Q: What does HSE06@PBE give for SnZrS2Se2 (P3m1, #156)?
A: The theoretical lowest direct bandgap is 2.058 eV.

Q: What does GGA-PBE give for ScFeLa2O6 (R-3, #148) (remark: not the ground state)?
A: The E_form is -2.9 eV atom⁻¹.